First-principles data

formula & space group & case & theory & result \\
\hline
ZrS2 & R-3m & - & r2SCAN+rVV10 & mean phonon frequency (Zr) 153 cm-1; mean phonon frequency (S) 250 cm-1 \\
half-Heusler ZrRhSb & - & electron carriers & HSE06+SOC & Seebeck coefficient at 300 K (doping 1e+18 per cm³) -647 μV/K; Seebeck coefficient at 300 K (doping 1e+19 per cm³) -449 μV/K; Seebeck coefficient at 300 K (doping 1e+20 per cm³) -254 μV/K; Seebeck coefficient at 300 K (doping 1e+21 per cm³) -88 μV/K \\